Simulation summary

Task: estimate the DFT (r2SCAN) result for CoSn2 in Fm-3m.
Answer: elastic stiffness C11 178 GPa, elastic stiffness C12 66.8 GPa and elastic stiffness C44 36.9 GPa